| compound | symmetry | case | functional | remark | result |
|---|---|---|---|---|---|
| monoclinic Cd₂OSe | Cm | - | DFT-PBEsol | - | electronic DOS in a window of about ±0.4 eV centered on the Fermi energy 0.136 states/eV per atom |
| ZrGe2O6 | P-31m | - | DFT-PBEsol | - | bulk modulus K 225 GPa |
| orthorhombic CuIrPt₂ | Pmmm | - | DFT-HSE06 | - | ΔE_f -0.01 eV/atom |
| hexagonal AlHfTi₆ | P6̄m2 | +1% biaxial strain in the (0001) plane | mBEEF | - | atomic volume 17.6 Å^3/atom |
| hexagonal ordered Ta₀.₅Nb₀.₅N | P6̄2m | - | WC | - | electronic DOS in a window of about ±0.4 eV centered on the Fermi energy 0.112 states/eV per atom |
| trigonal Au₂BaTe₂ | P3̄m1 | - | DFT (LDA) | - | atomic volume 28.9 Å^3/atom |
| In5P4As | I-4m2 | - | DFT-PBEsol | - | transverse sound velocity v_t of the polycrystalline aggregate 2.504 km s⁻¹; Debye temperature Θ_D from the average sound velocity 281.1 K |
| tetragonal ordered PbS₀.₂Se₀.₆Te₀.₂ | I4mm | -0.75% uniaxial strain along [001] | PET-OMat-S (machine-learned potential) | without LO-TO splitting | maximum zone-center phonon frequency (no LO-TO splitting) 186 cm^-1 |
| BaFe2PAs | I4mm | +1.5% uniaxial strain along [100], other dimensions held | PET-OMat-S (machine-learned potential) | without LO-TO splitting | maximum zone-center phonon frequency (no LO-TO splitting) 395 cm^-1 |
| cubic GeIrPt | F4̄3m | - | DFT (LDA) | - | atomic volume 15.5 Å^3/atom |
| hexagonal Sb₂Te | - | - | r²SCAN+D3(BJ) | - | electronic DOS in a window of about ±0.2 eV centered on the Fermi energy 0.072 states/eV per atom |
| rhombohedral BaLaNO | R3m | - | PBEsol+D4 | - | harmonic mean of the directional hole effective masses 1.039 m₀; c11 143.4 GPa; c12 93.37 GPa; c13 64.90 GPa; c33 160.8 GPa; c44 -5.14 GPa |
| TaW | Cmmm | - | DFT-r2SCAN | - | atomic volume 16.8 Å^3/atom |
| orthorhombic Hf₂Ru₆Sc₃Zr | Immm | - | vdW-DF2 | - | atomic volume 17.9 Å^3/atom |
| orthorhombic B₂LaOs₂ | Fddd | - | r²SCAN+rVV10 | - | electronic DOS in a window of about ±0.2 eV centered on the Fermi energy 0.350 states/eV per atom |
| antiperovskite OSnSr₃ | Pm3̄m | - | DFT-PBEsol | - | min. optical phonon freq. at Γ (imag. as negative) 83.83 cm^-1 |
| hexagonal GeTiZn | P6̄m2 | - | SevenNet-l3i5 (machine-learned potential) | - | bulk modulus K 116 GPa |
| CaMgSi | F-43m | - | PBEsol+D3 | - | min. optical phonon freq. at Γ (imag. as negative) 233.2 cm^-1 |
| rhombohedral ordered Ga₀.₄Al₀.₆As₀.₈Sb₀.₂ | R3m | - | PET-OMat-S (machine-learned potential) | - | modulus of rigidity (Hill average) 35.31 GPa; Young's modulus E in the Hill approximation 88.23 GPa; c11 109.6 GPa; c12 34.19 GPa; c13 29.65 GPa; c33 122.4 GPa |
| SrAgO2 | P4/mmm | +1.6% uniaxial strain along [001] | SevenNet-l3i5 (machine-learned potential) | - | min. optical phonon freq. at Γ (imag. as negative) 84.85 cm^-1 |
| monoclinic Sc₃SiTe₂ | C2/m | - | DFT-PBEsol | doubtful: it relaxed to a cell whose proportions differ from the given one's by over 8% | theoretical E_g 0.00 eV |
| monoclinic ordered SrZn₀.₅Cd₁.₅PbSi | C2 | - | DFT-PBEsol | - | min. optical phonon freq. at Γ (imag. as negative) 32.96 cm^-1 |
| Al3NPAs | P3m1 | -1% uniaxial strain along [1-100] | DFT-HSE06 | - | atomic volume 17.4 Å^3/atom |
| orthorhombic Al₂MoTi | Imm2 | - | DFT-HSE06 | - | atomic volume 15.4 Å^3/atom |
| hexagonal Mn₃Pb | P6₃/mmc | - | DFT-HSE06 | - | net magnetic moment μ 3.23 μB/atom |
| trigonal AlAs₃In₅P₃ | P3m1 | - | DFT-PBEsol | - | transverse sound velocity v_t of the polycrystalline aggregate 2.517 km s⁻¹; Debye temperature Θ_D from the average sound velocity 282.7 K |
| monoclinic ordered Cd₀.₇₅Hg₀.₂₅S₀.₂₅Te₀.₇₅ | Pm | at 6 GPa | PET-OMat-S (machine-learned potential) | - | atomic volume 29.9 Å^3/atom |
| cubic FLi₃O₄S | P4̄3m | - | MS-B86bl | - | electron effective mass 0.66 m₀ |
| tetragonal Li₂O₄PTl | I4̄2m | - | GAM | doubtful | harmonic mean of the directional hole effective masses 0.938 m₀ |
| tetragonal S₄Ti₅ | I4/m | - | r²SCAN+rVV10 | - | theoretical E_g 0.00 eV |
| orthorhombic Mo₄TaW | Cmmm | -3% biaxial strain in the (010) plane | TM | - | electronic DOS in a window of about ±0.2 eV centered on the Fermi energy 0.463 states/eV per atom; E_strained − E_unstrained 51.15 meV/atom; mean in-plane stress σ_∥ (positive = tensile) -17.33 GPa |
| φ-AgIn2 | I4/mcm | -3% biaxial strain in the (110) plane | DFT-r2SCAN | - | min. optical phonon freq. at Γ (imag. as negative) 44.31 cm^-1 |